rev-vdW-DF2 predicts that Ti(HCl)CpNCl2 adsorbed on N/Ti-terminated TiN(100) (remark: some starts fell apart, so it may be short-lived) has a shortest Ti–N bond length between adsorbate and surface of 2.02 Å, a shortest titanium-titanium bond from adsorbate to surface of 2.77 Å, a shortest C–Ti bond length between adsorbate and surface of 2.43 Å, a shortest Cl–Ti bond length between adsorbate and surface of 2.48 Å, a shortest N–Ti bond length between adsorbate and surface of 1.85 Å and a length of the Ti–C bond in the adsorbed state of 2.57 Å.